GaSb (F-43m) with Si on 1.56% of the Sb sites (2.7×10²⁰ cm⁻³), periodic array of neutral dopants, at the undoped r2SCAN+rVV10 lattice, no spin-orbit coupling
functional: TASK on r²SCAN geometries
remark: not checked against measurements
height of the valence-band maximum (VBM) above the Fermi energy: 0.174 eV
conduction band edge energy measured from the Fermi level: 1.071 eV

zinc-doped InAlP₂ (P-4m2) containing 6.8×10²⁰ cm⁻³ of substitutional Zn_In (6.25% of that sublattice), chemically ordered alloy, periodic neutral impurities, r2SCAN lattice of the undoped host, spin-orbit coupling neglected
functional: HSE06 on r²SCAN geometries
remark: not checked against measurements
height of the valence-band maximum (VBM) above the Fermi energy: 0.225 eV
conduction band edge energy measured from the Fermi level: 2.452 eV

ZnTe (F-43m) with P on 1.56% of the Te sites (2.8×10²⁰ cm⁻³), periodic array of neutral dopants, at the undoped r2SCAN+rVV10 lattice, no spin-orbit coupling
functional: TASK on r²SCAN geometries
remark: not checked against measurements
E_VBM − E_F (pristine host, rigid bands, equal hole concentration): 0.104 eV
rigid-band DOS at E_F of the host at the same p-type carrier concentration: 4.1e+21 per eV per cm³

0.781 at.% Be-substituted Si (Fd-3m, impurity density 3.9×10²⁰ cm⁻³), periodically doped with neutral impurities, r2SCAN cell parameters from before doping, excluding SOC
functional: HSE06 on r²SCAN geometries
remark: not checked against measurements
E_VBM − E_F (pristine host, rigid bands, equal hole concentration): 0.254 eV
rigid-band DOS at E_F of the host at the same p-type carrier concentration: 4.7e+21 per eV per cm³

InSb (F-43m) with Zn on 3.12% of the In sites (4.5×10²⁰ cm⁻³), periodic array of neutral dopants, at the undoped r2SCAN+rVV10 lattice, no spin-orbit coupling
functional: TASK on r²SCAN geometries
remark: not checked against measurements
depth of the Fermi level below the VBM (pristine host, same hole density, compensating jellium): 0.210 eV

2H-MoS2 (P63/mmc) with Sb on 2.08% of the S sites (7.7×10²⁰ cm⁻³), bulk layered crystal, periodic array of neutral dopants, at the undoped r2SCAN+rVV10 lattice, no spin-orbit coupling
functional: TASK on r²SCAN+rVV10 geometries
remark: not checked against measurements
depth of the Fermi level below the VBM (pristine host, same hole density, compensating jellium): 0.399 eV

Se-site-doped ZnSe (F-43m) with 6.9×10²⁰ As atoms per cm³ (3.12% of that sublattice), periodically doped with neutral impurities, r2SCAN cell parameters from before doping, excluding SOC
functional: DFT-r2SCAN
remark: not checked against measurements
height of the valence-band maximum (VBM) above the Fermi energy: 0.107 eV
conduction band edge energy measured from the Fermi level: 1.844 eV

GaSb (F-43m) with C on 6.25% of the Sb sites (1.1×10²¹ cm⁻³), periodic array of neutral dopants, at the undoped r2SCAN+rVV10 lattice, no spin-orbit coupling
functional: TASK on r²SCAN geometries
remark: not checked against measurements
E_VBM − E_F (pristine host, rigid bands, equal hole concentration): 0.415 eV
rigid-band DOS at E_F of the host at the same p-type carrier concentration: 4.5e+21 per eV per cm³

P-substituted 2H-MoS₂ (P63/mmc, 1.56% of S replaced, N_P = 5.8×10²⁰ cm⁻³), layered bulk crystal, periodic neutral dopants, pristine r2SCAN+rVV10 cell, no SOC
functional: TASK on r²SCAN+rVV10 geometries
remark: not checked against measurements
depth of the Fermi level below the VBM (pristine host, same hole density, compensating jellium): 0.334 eV

In-site-doped InSb (F-43m) with 9.0×10²⁰ Be atoms per cm³ (6.25% of that sublattice), non-SOC calculation, ordered array of charge-neutral dopants, undoped r2SCAN+rVV10 cell parameters
functional: LAK on r²SCAN geometries
remark: not checked against measurements
height of the valence-band maximum (VBM) above the Fermi energy: 0.296 eV
conduction band edge energy measured from the Fermi level: 0.669 eV